amorphous SiO2 with 4.1 OH per nm², reaction O-H* + O-Nb(OEt)4* → (O)2Nb(OEt)3* + EtOH (later ligand exchange; following O-H* + Nb(OEt)5 → O-Nb(OEt)4* + EtOH; the grafted Nb is bonded to one O and one OH of the surface), 1.45 nm² cell
functional: rev-vdW-DF2//r²SCAN+rVV10
remark: r2SCAN+rVV10 missed its lab check on barriers; one patch of a glass that a learned potential made
reaction barrier: 0.31 eV
ΔE‡_rev (adsorbed products → TS): 0.86 eV
largest energy rise from any state to any later state along the reaction coordinate, including product desorption: 1.32 eV